When a film with its surfaces parallel to the (0001) planes of Ti (~9 Å thick) is calculated with GGA-PBEsol, the computed energy gap is 0.00 eV.
We ran GGA-PBEsol on a film with its surfaces parallel to the (001) planes of NiSi (approx. thickness 11 Å, Pd instead of the outermost Ni) and found that its E_vac − EF is 4.58 eV.
When In3GaAs2N2 (Pm) is calculated with PET-MAD-S 1.6 (machine-learned potential), the bulk modulus B0 is 88 GPa.
We ran PBE0@PBE on CsLaNF(11-20) surface (R3m) (d_slab = 7.7 Å) and found that its computed minimum direct band gap is 2.202 eV.
We ran GGA-PBEsol on GeSiO4(0 0 1) surface (P-42_1m) (d_slab = 11.2 Å) and found that its surface energy is 2.59 J/m2.
We ran GGA-PBEsol on a neutral V vacancy in Cr2VO4 (Fd-3m) (28-atom cell) and found that its density of electronic states g(E) within roughly 0.4 eV on either side of the Fermi level is 0.306 states/eV per atom, its spin polarisation near the Fermi level is 58.69 %, its net spin magnetic moment per cell is 30.53 μB and its largest atomic spin magnetic moment is 2.909 μB.
We ran r²SCAN on SnGe4STe4 (Cm) and found that its computed maximum gap around the Fermi energy is 0.725 eV and its computed HOMO-LUMO gap is 0.725 eV.
We ran PET-OMat-S (machine-learned potential) on CdSnMoO6 (P312) and found that its elastic stiffness coefficient c44 is 23.74 GPa, its Poisson's ratio νH in the Hill approximation is 0.342, its aggregate compressional wave velocity VP is 5.099 km/s, its transverse elastic wave velocity in the polycrystal is 2.501 km/s and its elastic-constant Debye temperature TD is 352.9 K.
We ran GGA-PBE on Al4SnGeSi2O14 (Cm) and found that its ΔEf is -2.48 eV atom⁻¹.
We ran r2SCAN+rVV10 on CoNiGeSi(1 1 0) surface (Pmm2) (d_slab = 8.9 Å) (remark: doubtful: the cells may differ in a second way, such as a distortion that only some of them made, so their differences needn't come from the stated change) and found that its E_vac − EF is 4.90 eV.
We ran GGA-PBEsol on CoNi4 (C2/m) and found that its ΔEf is 0.00 eV atom⁻¹.
When a freestanding sheet of V2Cl3Br3 is calculated with GGA-PBE, the largest atomic spin magnetic moment is 1.770 μB.
We ran HSE06@PBE on GeSi3O8 (P-4) and found that its computed energy gap is 7.11 eV.
We ran r²SCAN on Nb substituting for Ti (site 7 of 7) in HfTi7Si8 (Pm) (1 in 14) and found that its ΔE_sub is 0.24 eV.
We ran GGA-PBE on WC-type MoN(11-20) surface (P-6m2) (d_slab = 4.3 Å) and found that its surface energy is 1.99 J/m2.
When a neutral P vacancy (next to 3 Al and 1 In) in InAl2P2As (P3m1) (24-atom cell, from the pure elements) is calculated with SevenNet-0+D3(BJ) (machine-learned potential), the formation energy E_f is 2.96 eV.
When the point defect V_{Sr}^{×} (7-fold site) in Sr3GaP3 (Cmce) (28-atom supercell, referenced to the pure elements) is calculated with PET-OMat-S+D3(BJ) (machine-learned potential), the formation energy E_f is 4.40 eV.
We ran GGA-PBEsol on Sc3AlO6 (R3) and found that its computed energy gap is 4.35 eV.
When the (010) surface of Ga5As4Sb (Cm) (8.1 Å film) is calculated with PET-OMAD-S+D3(BJ) (machine-learned potential), the surface energy is 0.88 J/m2.
We ran MACE-MPA-0 (machine-learned potential) on a neutral Zn vacancy in Na2Zn2O3 (P21/c) (28-atom cell, from the pure elements) and found that its formation energy E_f is 4.05 eV.
When LiAg2Cu2Cl5 (Cm) is calculated with GGA-PBE, the highest zone-center phonon frequency of the computed cell is 341.8 cm^-1.
When the point defect Se_{i}^{×} in Bi3Sb3Se4Te5 (P1) (30-site supercell) is calculated with PBE+D3, the computed maximum gap around the Fermi energy is 0.278 eV and the computed HOMO-LUMO gap is 0.278 eV.
When the point defect Mo_{Ta} in TiTaAl6 (Cmmm) (1-in-4 replacement) is calculated with r²SCAN, the density of electronic states g(E) within roughly 0.4 eV on either side of the Fermi level is 0.282 states/eV per atom.
We ran GGA-PBEsol on the point defect V_{Ge}^{×} (site 2 of 2) in GeSi2 (P3m1) (24-site supercell, μ_Ge at the Ge-rich limit) and found that its formation energy E_f is 2.55 eV.
We ran HSE on a freestanding sheet of CuGaBr4 (P2/m) (3 ML) and found that its computed minimum direct band gap is 1.643 eV.
When TiAsCl (P3m1) is calculated with r2SCAN+rVV10 (remark: without LO-TO splitting), the highest optical phonon frequency at Γ is 328 cm^-1.
When YIn2N3(0 1 0) surface (Immm) (d_slab = 9.6 Å) is calculated with rev-vdW-DF2, the EA is 4.07 eV.
When the point defect V_{C}^{×} (site 1 of 2) in Hf6ZrTiC2N6 (Pm) (32-atom supercell, referenced to the pure elements) is calculated with PET-OMat-S (machine-learned potential), the formation energy E_f is 2.05 eV.
We ran PET-OMat-S (machine-learned potential) on the (11-20) surface of NaAuTe (P63/mmc) (4.7 Å film) and found that its surface energy is 0.14 J/m2.
When TiSiGe(1 0 0) surface (Fdd2) (d_slab = 3.7 Å) is calculated with GGA-PBEsol, the surface energy is 1.85 J/m2.
When Ga2AlAs3 (Cmc2_1) is calculated with PET-OMAD-S (machine-learned potential), the average volume per atom is 22.8 Å3/atom.
When the point defect P_{C} in HfZrC2 (R-3m) (1-in-14 replacement) is calculated with GGA-PBEsol, the unit cell dimension a is 3.313 Å, the c-axis length is 16.20 Å, the mean dopant-site bond length (CN = 6) is 2.463 Å and the ΔV_atom/V_atom is 2.940 %.